Q: What does r2SCAN with spin–orbit coupling give for holes in B2 ZrRu (Pm-3m) (remark: The undoped crystal's own electrons and holes change the coefficient by 10 μV/K or more up to 10²¹ per cm³ at 300 K, up to 10²¹ at 600 K and up to 10²¹ at 900 K, and the second set's often at heavier doping and lower temperature too. Those values hang on the overlap, and on giving electrons and holes the same relaxation time. HSE06 gives these bands no gap)?
A: The Seebeck coefficient at 900 K (doping 1e+18 per cm³) is 8 μV/K, the Seebeck coefficient at 900 K (doping 1e+19 per cm³) is 8 μV/K, the Seebeck coefficient at 900 K (doping 1e+20 per cm³) is 9 μV/K and the Seebeck coefficient at 900 K (doping 1e+21 per cm³) is 11 μV/K.

Q: What does r2SCAN with spin–orbit coupling give for n-type conduction in cuprostibite (Cu2Sb) (remark: The undoped crystal's own electrons and holes change the coefficient by 10 μV/K or more up to 10²¹ per cm³ at 300 K, up to 10²¹ at 600 K and up to 10²¹ at 900 K, and the second set's often at heavier doping and lower temperature too. Those values, of which some even have their sign reversed, hang on the overlap, and on giving electrons and holes the same relaxation time. r2SCAN can close a real gap)?
A: The Seebeck coefficient at 900 K (doping 1e+18 per cm³) is 5 μV/K, the Seebeck coefficient at 900 K (doping 1e+19 per cm³) is 5 μV/K, the Seebeck coefficient at 900 K (doping 1e+20 per cm³) is 5 μV/K and the Seebeck coefficient at 900 K (doping 1e+21 per cm³) is 6 μV/K.

Task: estimate the r2SCAN with spin–orbit coupling result for hole carriers in Cu2CdSiSe4 (I-42m) (remark: The undoped crystal's own electrons and holes change the coefficient by 10 μV/K or more up to 10¹⁹ per cm³ at 900 K, and the second set's often at heavier doping and lower temperature too. Those values hang on the gap, and on giving electrons and holes the same relaxation time. r2SCAN usually makes a gap too narrow. HSE06 gives these bands a gap of 1.45 eV).
Answer: Seebeck coefficient at 900 K (doping 1e+18 per cm³) 47 μV/K, Seebeck coefficient at 900 K (doping 1e+19 per cm³) 545 μV/K, Seebeck coefficient at 900 K (doping 1e+20 per cm³) 372 μV/K and Seebeck coefficient at 900 K (doping 1e+21 per cm³) 192 μV/K

Task: estimate the r2SCAN with spin–orbit coupling result for n-type conduction in Ca4GeS5 (I4).
Answer: Seebeck coefficient at 900 K (doping 1e+18 per cm³) -657 μV/K, Seebeck coefficient at 900 K (doping 1e+19 per cm³) -460 μV/K, Seebeck coefficient at 900 K (doping 1e+20 per cm³) -266 μV/K and Seebeck coefficient at 900 K (doping 1e+21 per cm³) -107 μV/K